[r²SCAN with spin–orbit coupling] Cs2Sc2HfSe6 (cesium scandium hafnium selenide) [C2/m]: VB spin splitting = 0.00 meV, valence-band spin-splitting coefficient α = 0.00 eV Å, conduction-band spin splitting = 0.00 meV, CB spin-splitting coefficient α = 0.00 eV Å